Calculated properties

disordered RuO2 layer on Ru(0001), with 3.8 OH per nm² (a model of ruthenium's native oxide) versus amorphous SiO2 with 4.1 OH per nm², initial uptake of HfCl4 after the inhibitor acetic acid (100 Pa; a layer with a one-molecule gap in each cell wherever it stays), precursor pressure of 10 Pa | transition-state theory on rev-vdW-DF2//r2SCAN+rVV10 (no better than guessing on published processes) (remark: this method missed its lab check on sticking probabilities; first steps on ideal surfaces, not a film's selectivity; one patch of a glass that a learned potential made; the slab has a lower form; this approach missed its lab check on selectivity; uptake on SiO2 may be too low; uptake on oxidised Ru is rough) | orders of magnitude in uptake-rate ratio, oxidized Ru over SiO2, at 150 °C: 1.4
H-modified Cu(111) (6.1 H nm⁻² added to the bare surface), recoil ejection of H from the surface, H recoil perpendicular to and away from the surface, outermost site, 3 H–Cu surface bonds, cell area 0.66 nm², 0 K | RPBE on r2SCAN geometries (remark: the same calculation in r2SCAN missed its lab check on differences between elements' cohesive energies) | ΔE for removal of neutral H to infinity (all atoms frozen): 2.40 eV
an extra N atom in amorphous W2N, in one cell, at the most stable site, with nearby atoms W 2.02, W 2.08, W 2.09, W 2.09 Å away | DFT (r2SCAN) (remark: a learned potential made the glass) | nitrogen vibrational wavenumber in the fixed host (lowest of three modes): 481 cm⁻¹ | N vibrational frequency (host atoms fixed, middle of three modes): 548 cm⁻¹ | nitrogen vibrational wavenumber in the fixed host (highest of three modes): 636 cm⁻¹
fcc Ir(111) / 4 atomic planes of fcc Al(111) / fcc Ir(111) junction, listed from the bottom up, strained by up to 2.5%, close-packed rows parallel, the two leads twinned | DFT (r2SCAN) (remark: this method missed its lab check; an idealized interface; a layer is distorted or partly rebuilt) | adhesion energy of the Al/upper Ir interface: 5.15 J/m^2